DFT results

NaLi2CrO4 (I-42m), Ca substituting for Na, 1 in 4 | M06-SX (remark: doubtful) | calculated widest gap near the Fermi level 1.125 eV
FeCl4 (Cmmm), neutral Fe vacancy, 40-atom cell | HSE | calculated widest gap near the Fermi level 0.462 eV | calculated gap between filled and empty levels 0.462 eV | net spin moment of the cell 4 μB | largest spin moment on one atom 3.542 μB
CuNO₃ (R3̄c, no. 167), point defect Cd_{Cu}, 1 in 8 | HSE | calculated widest gap near the Fermi level 1.092 eV | calculated gap between filled and empty levels 0.000 eV
indium telluride In₂Te₃, 2D form | HSE12 | calculated widest gap near the Fermi level 1.716 eV | calculated gap between filled and empty levels 1.716 eV
zinc-blende CdS (F-43m), Ir substituting for Cd, 1 in 16 | HSE | calculated widest gap near the Fermi level 1.256 eV | calculated gap between filled and empty levels 1.256 eV | net spin moment of the cell 3 μB | largest spin moment on one atom 1.714 μB [lab value: undoped CdS (sphalerite, F-43m): band gap = 2.4 eV]
calcium scandium copper selenide CaScCuSe₃ (Cmcm, no. 63) | mTASK | calculated widest gap near the Fermi level 1.542 eV | calculated gap between filled and empty levels 1.542 eV
tin sulfide SnS₂ (I4̄2d, no. 122), point defect Sb_{Sn}, 1 in 10 | HSE | calculated widest gap near the Fermi level 1.389 eV | calculated gap between filled and empty levels 0.940 eV | net spin moment of the cell 1 μB | largest spin moment on one atom 0.138 μB [lab value: SnS2 (P-3m1): band gap = 2.28 eV (single crystal, p-type, halogen-free vapor transport, 5% excess sulfur)]
wurtzite ZnS | GW (G0W0 from r2SCAN) | calculated widest gap near the Fermi level 3.576 eV | calculated gap between filled and empty levels 3.576 eV [lab value: band gap = 3.91 eV (2H, 2 K, gap at Gamma)]
gold aluminum sulfide AuAlS₂ (P2/c, no. 13), point defect Vac_{Al}×, 32-atom cell | HSE (remark: doubtful: the moment doesn't fit the electron count, so bands are partly filled on this k-mesh) | calculated widest gap near the Fermi level 1.262 eV | calculated gap between filled and empty levels 0.000 eV | net spin moment of the cell 2 μB | largest spin moment on one atom 0.359 μB
calcium ruthenium oxide Ca₂Ru₃O₈ (P1, no. 1), point defect Ir_{Ru} (site 2 of 3), 1 in 6 | r²SCAN | calculated widest gap near the Fermi level 0.345 eV | calculated gap between filled and empty levels 0.345 eV
In5GaP4Sb2 (Pm) | HSE | calculated widest gap near the Fermi level 0.281 eV | calculated gap between filled and empty levels 0.281 eV
triclinic CaGe₂O₅ | HSE | calculated widest gap near the Fermi level 4.608 eV | calculated gap between filled and empty levels 4.608 eV